DFT results

Within AMSET without the carriers' screening of phonons (r2SCAN's bands fitted to HSE06's, with spin-orbit coupling), Ag2 Ge1 Mg1 Te4 [I-4, #82] (temperature: 900, bands: hse06, carriers: holes, doping: 19) is found to have an AMSET-predicted Seebeck coefficient α at nh = 10¹⁹ cm⁻³ and T = 900 K of 434 μV/K.
Within AMSET without the carriers' screening of phonons (r2SCAN's bands fitted to HSE06's, with spin-orbit coupling), Bi1 Rh3 S6 [P-31c, #163] (temperature: 900, bands: hse06, carriers: holes, doping: 19) is found to have an AMSET-predicted Seebeck coefficient α at nh = 10¹⁹ cm⁻³ and T = 900 K of 364 μV/K, a maximum p-type power factor at 900 K from AMSET of 17.8 μW/(cm K²), a maximum p-type power factor along the best axis at 900 K from AMSET of 19.3 μW/(cm K²), an AMSET p-type PF_best/PF_worst at 900 K and the optimal doping for the best axis of 1.3 and a figure of merit zT at 900 K and optimal hole doping, using an assumed value of κl of 1.11.
ordered LiHf0.5Ti0.5RhGe0.5Si0.5 [R3m, #160] (temperature: 900, bands: hse06, carriers: holes, doping: 19) was studied in AMSET without the carriers' screening of phonons (r2SCAN's bands fitted to HSE06's, with spin-orbit coupling), where its AMSET-predicted Seebeck coefficient α at nh = 10¹⁹ cm⁻³ and T = 900 K equals 657 μV/K, its maximum p-type power factor at 900 K from AMSET equals 73.7 μW/(cm K²), its maximum p-type power factor along the best axis at 900 K from AMSET equals 76.3 μW/(cm K²), its AMSET p-type PF_best/PF_worst at 900 K and the optimal doping for the best axis equals 1.1 and its figure of merit zT at 900 K and optimal hole doping, using an assumed value of κl equals 2.83.
Within AMSET without the carriers' screening of phonons (r2SCAN's bands fitted to HSE06's, with spin-orbit coupling), tin diselenide (SnSe2) [Fd-3m, #227] (temperature: 900, bands: hse06, carriers: holes, doping: 19) is found to have an AMSET-predicted Seebeck coefficient α at nh = 10¹⁹ cm⁻³ and T = 900 K of 603 μV/K, a maximum p-type power factor at 900 K from AMSET of 24.1 μW/(cm K²), a maximum p-type power factor along the best axis at 900 K from AMSET of 24.1 μW/(cm K²), an AMSET p-type PF_best/PF_worst at 900 K and the optimal doping for the best axis of 1.0 and a figure of merit zT at 900 K and optimal hole doping, using an assumed value of κl of 1.41.
Ba1 Te3 Th1 [Pnma, #62] (temperature: 900, bands: hse06, carriers: holes, doping: 19) was studied in AMSET without the carriers' screening of phonons (r2SCAN's bands fitted to HSE06's, with spin-orbit coupling), where its AMSET-predicted Seebeck coefficient α at nh = 10¹⁹ cm⁻³ and T = 900 K equals 429 μV/K, its maximum p-type power factor at 900 K from AMSET equals 2.2 μW/(cm K²), its maximum p-type power factor along the best axis at 900 K from AMSET equals 3.7 μW/(cm K²), its AMSET p-type PF_best/PF_worst at 900 K and the optimal doping for the best axis equals 9.6 and its figure of merit zT at 900 K and optimal hole doping, using an assumed value of κl equals 0.18.
Within AMSET without the carriers' screening of phonons (r2SCAN's bands fitted to HSE06's, with spin-orbit coupling), ScGeSbTe4 [Pnma] (temperature: 900, bands: hse06, carriers: holes, doping: 19) is found to have an AMSET-predicted Seebeck coefficient α at nh = 10¹⁹ cm⁻³ and T = 900 K of 216 μV/K, a maximum p-type power factor along the best axis at 900 K from AMSET of 24.6 μW/(cm K²) and an AMSET p-type PF_best/PF_worst at 900 K and the optimal doping for the best axis of 16.0.
Within AMSET without the carriers' screening of phonons (r2SCAN's bands fitted to HSE06's, with spin-orbit coupling), I1 K3 O1 [Pm-3m, #221] (temperature: 900, bands: hse06, carriers: holes, doping: 19) is found to have an AMSET-predicted Seebeck coefficient α at nh = 10¹⁹ cm⁻³ and T = 900 K of 676 μV/K, a maximum p-type power factor at 900 K from AMSET of 3.2 μW/(cm K²), a maximum p-type power factor along the best axis at 900 K from AMSET of 3.2 μW/(cm K²), an AMSET p-type PF_best/PF_worst at 900 K and the optimal doping for the best axis of 1.0 and a figure of merit zT at 900 K and optimal hole doping, using an assumed value of κl of 0.27.
Mg2Sb2Te5 [P-3m1] (temperature: 900, bands: hse06, carriers: holes, doping: 19) was studied in AMSET without the carriers' screening of phonons (r2SCAN's bands fitted to HSE06's, with spin-orbit coupling), where its AMSET-predicted Seebeck coefficient α at nh = 10¹⁹ cm⁻³ and T = 900 K equals 433 μV/K, its maximum p-type power factor at 900 K from AMSET equals 11.8 μW/(cm K²), its maximum p-type power factor along the best axis at 900 K from AMSET equals 16.8 μW/(cm K²), its AMSET p-type PF_best/PF_worst at 900 K and the optimal doping for the best axis equals 9.1 and its figure of merit zT at 900 K and optimal hole doping, using an assumed value of κl equals 0.59.
Ag2ZnGeS4 [I-42m] (temperature: 900, bands: hse06, carriers: holes, doping: 19) was studied in AMSET without the carriers' screening of phonons (r2SCAN's bands fitted to HSE06's, with spin-orbit coupling), where its AMSET-predicted Seebeck coefficient α at nh = 10¹⁹ cm⁻³ and T = 900 K equals 554 μV/K, its maximum p-type power factor at 900 K from AMSET equals 10.2 μW/(cm K²), its maximum p-type power factor along the best axis at 900 K from AMSET equals 11.6 μW/(cm K²), its AMSET p-type PF_best/PF_worst at 900 K and the optimal doping for the best axis equals 1.5 and its figure of merit zT at 900 K and optimal hole doping, using an assumed value of κl equals 0.66.
Ag2MgGeSe4 [I-42m] (temperature: 900, bands: hse06, carriers: holes, doping: 19) was studied in AMSET without the carriers' screening of phonons (r2SCAN's bands fitted to HSE06's, with spin-orbit coupling), where its AMSET-predicted Seebeck coefficient α at nh = 10¹⁹ cm⁻³ and T = 900 K equals 516 μV/K, its maximum p-type power factor at 900 K from AMSET equals 12.1 μW/(cm K²), its maximum p-type power factor along the best axis at 900 K from AMSET equals 15.3 μW/(cm K²), its AMSET p-type PF_best/PF_worst at 900 K and the optimal doping for the best axis equals 2.5 and its figure of merit zT at 900 K and optimal hole doping, using an assumed value of κl equals 0.72.
Within AMSET without the carriers' screening of phonons (r2SCAN's bands fitted to HSE06's, with spin-orbit coupling), Ag1 Te2 Y1 [P3m1, #156] (temperature: 900, bands: hse06, carriers: holes, doping: 19) is found to have an AMSET-predicted Seebeck coefficient α at nh = 10¹⁹ cm⁻³ and T = 900 K of 413 μV/K, a maximum p-type power factor at 900 K from AMSET of 14.1 μW/(cm K²), a maximum p-type power factor along the best axis at 900 K from AMSET of 15.0 μW/(cm K²), an AMSET p-type PF_best/PF_worst at 900 K and the optimal doping for the best axis of 1.1 and a figure of merit zT at 900 K and optimal hole doping, using an assumed value of κl of 0.73.
Within AMSET without the carriers' screening of phonons (r2SCAN's bands fitted to HSE06's, with spin-orbit coupling), ordered PtSn0.5Si0.5Se [R3, #146] (temperature: 900, bands: hse06, carriers: holes, doping: 19) is found to have an AMSET-predicted Seebeck coefficient α at nh = 10¹⁹ cm⁻³ and T = 900 K of 458 μV/K, a maximum p-type power factor at 900 K from AMSET of 50.5 μW/(cm K²), a maximum p-type power factor along the best axis at 900 K from AMSET of 53.8 μW/(cm K²), an AMSET p-type PF_best/PF_worst at 900 K and the optimal doping for the best axis of 1.1 and a figure of merit zT at 900 K and optimal hole doping, using an assumed value of κl of 2.51.